When Cu self-diffusion along the Σ17 (410)[001] symmetric tilt grain boundary in fcc Cu is calculated with DFT (r2SCAN) (remark: this method missed its lab check), the migration barrier of the Cu vacancy (along [001]) is 0.38 eV, the migration barrier of the Cu vacancy (along [1-40]) is 0.66 eV and the migration barrier of the Cu self-interstitial (along [001]) is 0.16 eV.

When Cu self-diffusion along the coincidence interface of Cu(111) with C-terminated 3C-SiC(-1-1-1) (matched at 13:9 surface cells, rotated by 13.9°, SiC strained by -1.4% and -1.4%) is calculated with RPBE (remark: the same calculation in r2SCAN missed its lab check; an idealized interface), the migration barrier of the Cu vacancy (along [-101]) is 0.52 eV and the migration barrier of the Cu vacancy (along [1-21]) is 0.52 eV.